Boltzmann equation in r2SCAN predicts that GaSiO3 in No. 1 (temperature: 600) has an average phonon linewidth-to-frequency ratio at 600 K from the Boltzmann transport equation with r2SCAN of 12.65 %.
Boltzmann equation in r2SCAN predicts that Ruddlesden–Popper Sr3Ti2O7 in No. 139 has an average phonon linewidth-to-frequency ratio at 600 K from the Boltzmann transport equation with r2SCAN of 9.86 %.